At the ωB97M(2) with measured sublimation enthalpies and rev-vdW-DF2's formation energy of the solid level, the reaction 9 MoO2Br2(g) + 13 SiCl4(g) + 26 H2(g) → Mo3Si(s) + 6 MoOBr3(g) + 12 SiO(g) + 52 HCl(g) (remark: the same calculation in ωB97M-V missed its lab check) shows a Δ_rH(298 K) of 53.54 eV. At the ωB97M-V with measured sublimation enthalpies level, the reaction Ru(C6H6)(chd)(g) + 8 H2(g) → Ru(s) + C6H6(g) + 6 CH4(g) (chd: 1,3-cyclohexadiene) (remark: this method missed its lab check) shows a Δ_rH(298 K) of -7.24 eV. At the CCSD(T) with measured sublimation enthalpies level, the net reaction Rh(CH₂CHCH₂)(CO)₂(g) + 8H₂O(g) = Rh(s) + 5CO₂(g) + (21/2)H₂(g) shows a Δ_rH(298 K) of 2.02 eV. According to ωB97M-V with measured sublimation enthalpies and rev-vdW-DF2's formation energy of the solid, the reaction Mo((CH3)3CN)2(N(CH3)2)2(g) + 2/3 Si3H8(g) → MoSi2(s) + 2 (CH3)3CNH2(g) + 2 CH3NCH2(g) + 5/3 H2(g) (remark: this method missed its lab check) has a Δ_rH(298 K) of -2.71 eV. According to ωB97M(2) with measured sublimation enthalpies, the reaction Pt(CH3)3Cp(g) + 23/2 O2(g) → Pt(s) + 8 CO2(g) + 7 H2O(g) (remark: the same calculation in ωB97M-V missed its lab check) has a Δ_rH(298 K) of -51.43 eV. At the CCSD(T) with measured sublimation enthalpies and rev-vdW-DF2's formation energy of the solid level, the reaction 4 TiCpCl3(g) + SiHCl3(g) + H2(g) → TiSi(s) + 3 TiCl4(g) + 10 C2H2(g) + 3 HCl(g) shows a Δ_rH(298 K) of 24.50 eV. According to CCSD(T) with measured sublimation enthalpies, the reaction MoCp(CO)2(NO)(g) + 1/9 NH3(g) → Mo(s) + 5/6 CpH(g) + 17/6 CO(g) + 5/9 N2(g) + 1/6 H2O(g) has a Δ_rH(298 K) of -0.29 eV. According to ωB97M(2) with measured sublimation enthalpies, the reaction Cu(hfac)(cod)(g) + 4 O2(g) + 5/3 NH3(g) → Cu(s) + cod(g) + 5 CO2(g) + 5/6 N2(g) + 6 HF(g) (cod: 1,5-cyclooctadiene, hfac: hexafluoroacetylacetonate) (remark: the same calculation in ωB97M-V missed its lab check) has a Δ_rH(298 K) of -19.08 eV.